PET-OMat-S (machine-learned potential) predicts that PtCo2Si6 [Immm] has a volume of 13.9 A^3/atom.